Computed values

compound & symmetry & case & method & remark & result \\
\hline
the reaction H2* → 2 H* on Ir(111) precovered with 2.5 (EtCp) per nm² & - & 1.61 nm² cell & rev-vdW-DF2 & the saddle is mainly another motion than the bond's breaking & transition-state H–H bond length for the bond being broken 0.78 angstrom; ν‡ (magnitude of the imaginary frequency, fixed slab) 445 cm⁻¹; net charge on the adsorbate at the saddle point (Bader partitioning) -0.01 e; zero-point energy correction to the forward activation energy 0.00 eV \\
Si3Ge (P-4m2) with P on 3.12% of the Ge sites (3.8×10²⁰ cm⁻³) & - & ordered alloy, periodic array of neutral dopants, at the undoped r2SCAN lattice, no spin-orbit coupling & HSE06 on r2SCAN geometries & this method missed its lab check & computed bandgap shift of the undoped host with the same number of added electrons and a uniform compensating background -0.017 eV \\
wurtzite GaN with Gd on 25% of the cation sites & - & stress-free, one quasi-random Ga36Gd12N48 cell, single domain & PBEsol & not checked against measurements & piezoelectric constant e33 1.45 C/m2; piezoelectric constant e31 -0.60 C/m2; piezoelectric constant e15 -0.33 C/m2; effective thin-film piezoelectric coefficient e31,f -1.27 C/m2 \\
Al4Ca & I4/mmm & r2SCAN structure & r2SCAN & - & ρλ along the a axis at constant λ 15.5 ×10⁻¹⁶ Ω m²; ρλ along the c axis at constant λ 37.1 ×10⁻¹⁶ Ω m²; resistivity-mean free path product ρλ in the constant-λ approximation (from the orientationally averaged conductivity) 19.2 ×10⁻¹⁶ Ω m² \\